Simulation summary

r²SCAN run on Ca3BiRu4O14 (R-3m) finished: electron occupation of the 2p subshell per oxygen atom = 5.0, normalized first moment of the occupied O 2p projected density of states about the VBM = -3.81 eV
r²SCAN run on ZrScSeS (#160) finished: electron occupation of the 3p subshell per sulfur atom = 4.6, mean energy of the filled sulfur 3p states measured from the Fermi level = -6.18 eV
r²SCAN run on BiGa4Au3Ca2 (#115) finished: electron occupation of the 5d subshell per gold atom = 9.6, mean energy of the filled gold 5d states measured from the Fermi level = -5.19 eV, electron occupation of the 4s subshell per gallium atom = 1.4, mean energy of the filled gallium 4s states measured from the Fermi level = -6.33 eV, electron occupation of the 4p subshell per gallium atom = 2.5, mean energy of the filled gallium 4p states measured from the Fermi level = -3.20 eV
r²SCAN run on MnAcBaN4 (#11) finished: electron occupation of the 5p subshell per barium atom = 5.9, normalized first moment of the occupied Ba 5p projected density of states about the VBM = -11.67 eV, electron occupation of the 3d subshell per manganese atom = 5.0, normalized first moment of the occupied Mn 3d projected density of states about the VBM = -3.76 eV, electron occupation of the 6d subshell per actinium atom = 1.3, normalized first moment of the occupied Ac 6d projected density of states about the VBM = -2.37 eV